First-principles data

| compound | space group | functional | result |
|---|---|---|---|
| WNi6Ag | No. 123 | r²SCAN | average Bader charge of W 0.88 e; average Bader charge of Ni -0.12 e; average Bader charge of Ag -0.17 e |
| C8H8Cl2CoN4S2 | No. 15 | r2SCAN+rVV10 | average Bader charge of Co 1.23 e; average Bader charge of C 0.43 e; average Bader charge of N -1.33 e; average Bader charge of H 0.24 e; average Bader charge of S 0.04 e; average Bader charge of Cl -0.69 e |
| Ca4Ga2N | No. 141 | r²SCAN | average Bader charge of Ca 1.32 e; average Bader charge of Ga -1.61 e; average Bader charge of N -2.06 e |
| Rb2Cu2PuS4 | C2/m | r²SCAN | average Bader charge of Rb 0.81 e; average Bader charge of Cu 0.49 e; average Bader charge of Pu 1.89 e; average Bader charge of S -1.12 e |
| PtGeBi | No. 198 | r²SCAN | average Bader charge of Pt -0.92 e; average Bader charge of Ge 0.38 e; average Bader charge of Bi 0.54 e |
| C12H14Cl2N2OS | No. 2 | r2SCAN+rVV10 | average Bader charge of C 0.24 e; average Bader charge of H 0.11 e; average Bader charge of O -1.22 e; average Bader charge of N -1.32 e; average Bader charge of S -0.01 e; average Bader charge of Cl -0.23 e |
| Mg2Ir2Ga | No. 71 | r²SCAN | average Bader charge of Mg 1.61 e; average Bader charge of Ir -1.81 e; average Bader charge of Ga 0.39 e |
| Sr3NpO6 | No. 148 | r2SCAN+U | average Bader charge of Sr 1.61 e; average Bader charge of Np 2.78 e; average Bader charge of O -1.27 e |